Computed values

Compound	Space group	System	Method	Remark	Result
cubic gallium monoarsenide	-	uniaxial [110] strain of -0.5%	DFT-PBE	-	elastic strain energy 0.231 meV atom⁻¹; uniaxial stress (tension positive) -0.522 GPa
B2 PdCu	Pm-3m	+3% biaxial strain in the (110) plane	MEAM (force field)	-	elastic strain energy 15.13 meV atom⁻¹; average of the two in-plane principal stresses (tension taken as positive) 5.821 GPa
CuAu-ordered Ga2PAs	-	ε_biax = +2.25% in the (001) plane, all other strains zero	PBE+D3	-	elastic strain energy 11.03 meV atom⁻¹; average of the two in-plane principal stresses (tension taken as positive) 3.427 GPa
antifluorite dilithium sulfide	Fm-3m, no. 225	shear strain of +4.5% between the [110] and [001] directions	SCAN	-	elastic strain energy 3.535 meV atom⁻¹; τ_shear 1.603 GPa
HfSiC2	P-4m2	+0.75% biaxial strain in the (001) plane	PW91	-	elastic strain energy 1.245 meV atom⁻¹; average of the two in-plane principal stresses (tension taken as positive) 1.900 GPa
delta-Al3Ni2	P-3m1	+2% uniaxial strain along [0001]	PW91	doubtful	elastic strain energy 4.482 meV atom⁻¹
ScAlN2	P3m1	-1.2% biaxial strain in the (0001) plane	DFT (LDA)	-	elastic strain energy 2.092 meV atom⁻¹; average of the two in-plane principal stresses (tension taken as positive) -2.395 GPa
hcp rhenium	P63/mmc, no. 194	ε_biax = +3% in the (10-10) plane, all other strains zero	PET-MAD-S 1.6 (machine-learned potential)	-	elastic strain energy 49.86 meV atom⁻¹; average of the two in-plane principal stresses (tension taken as positive) 18.28 GPa
delafossite CuRhO2	R-3m	+0.8% biaxial strain in the (0001) plane	DFT-r2SCAN	-	elastic strain energy 0.933 meV atom⁻¹; average of the two in-plane principal stresses (tension taken as positive) 1.825 GPa
dimagnesium silicide (Mg2Si)	Fm-3m, no. 225	[001] axis strained by +3%, remaining dimensions unchanged	PET-OMat-S (machine-learned potential)	-	elastic strain energy 7.198 meV atom⁻¹; uniaxial stress (tension positive) 3.330 GPa
zinc-blende aluminum monophosphide	F-43m, no. 216	biaxially strained by -0.5% in the (001) plane	PET-OMat-S (machine-learned potential)	-	elastic strain energy 0.443 meV atom⁻¹; average of the two in-plane principal stresses (tension taken as positive) -0.666 GPa
S1 Te1 Zn2	P3m1, no. 156	biaxially strained by +3% in the (0001) plane	Stillinger-Weber (force field)	-	elastic strain energy 23.82 meV atom⁻¹; average of the two in-plane principal stresses (tension taken as positive) 4.795 GPa
zinc-blende boron monophosphide	F-43m, no. 216	uniaxial [111] strain of +2%	GFN1-xTB (tight binding)	-	elastic strain energy 5.215 meV atom⁻¹; uniaxial stress (tension positive) 6.908 GPa
B1 titanium(IV) carbide	-	biaxially strained by +1.6% in the (001) plane	PET-OMat-S (machine-learned potential)	-	elastic strain energy 8.091 meV atom⁻¹; average of the two in-plane principal stresses (tension taken as positive) 7.661 GPa
orthorhombic silicon(IV) sulfide	-	biaxially strained by +1.2% in the (100) plane	DFT (LDA)	-	elastic strain energy 1.664 meV atom⁻¹; average of the two in-plane principal stresses (tension taken as positive) 0.972 GPa
Cu2O	Pn-3m	-1.5% biaxial strain in the (001) plane, other dimensions held	PET-OMAD-S+D3(BJ) (machine-learned potential)	-	elastic strain energy 4.835 meV atom⁻¹; average of the two in-plane principal stresses (tension taken as positive) -4.336 GPa